{"formula": "clean NiAl(110)", "case": "surface Al atom (bonded to 6 Ni and 3 Al, and to 2 O of the adsorbate; 0.1 Å above the adsorbate-free surface's top heavy atom) beside reacted H2O2 (split into 2 × OH (on Al and Ni)), surface concentration Γ = 1.08 nm⁻²", "xc": "r²SCAN+rVV10", "remark": "other products may be lower", "shortest bond length Al-Ni [Å]": 2.47, "longest bond length Al-Ni [Å]": 2.67, "shortest bond length Al-Al [Å]": 2.88, "longest bond length Al-Al [Å]": 2.98, "shortest bond length Al-O (to the adsorbate) [Å]": 1.92, "longest bond length Al-O (to the adsorbate) [Å]": 1.93}